First-principles data

the gas-phase dissociative electron attachment e⁻ + Ge(O)Me2 → GeMe2 + O⁻ by ωB97M-V//ωB97X-D3(BJ) (remark: not checked against measurements; a structure keeps a stray imaginary mode) → 0 K thermochemical threshold energy 3.19 eV
gas-phase ion-pair formation e⁻ + GeH2(OMe)2 → GeH2(OMe)⁻ + OCH3⁺ (rearranged) + e⁻ by ωB97M-V//ωB97X-D3(BJ) (remark: not checked against measurements) → 0 K thermochemical threshold energy 9.13 eV
gas-phase dissociative electron attachment e⁻ + AlPhCl → AlPh + Cl⁻ by PBE0-D3(BJ)//ωB97X-D3(BJ) (remark: not checked against measurements) → 0 K thermochemical threshold energy 0.20 eV
the gas-phase dissociative ionization e⁻ + Si(iPr)F3 → SiF3⁺ + iPr + 2 e⁻ by CCSD(T)//ωB97X-D3(BJ) (remark: not checked against measurements) → 0 K thermochemical threshold energy 13.12 eV
the gas-phase dissociative electron attachment e⁻ + AlCl(SH) → Al(SH)⁻ + Cl by B2GP-PLYP-D3(BJ)//ωB97X-D3(BJ) (remark: not checked against measurements) → 0 K thermochemical threshold energy 3.05 eV
the gas-phase dissociative electron attachment e⁻ + SeMe(CF3) → SeMe + CF3⁻ by r2SCAN-D4//ωB97X-D3(BJ) (remark: not checked against measurements) → 0 K thermochemical threshold energy 1.11 eV
gas-phase reaction e + C2F5COF → CF3⁺ + CF2CFO + 2e, parent molecule: pentafluoropropionyl fluoride by r2SCAN-D4//ωB97X-D3(BJ) → 0 K thermochemical threshold energy 12.28 eV
gas-phase dissociative electron attachment e⁻ + TeCl(OEt) → TeCl⁻ + OEt by B2GP-PLYP-D3(BJ)//ωB97X-D3(BJ) (remark: not checked against measurements; a structure keeps a stray imaginary mode) → 0 K thermochemical threshold energy -0.01 eV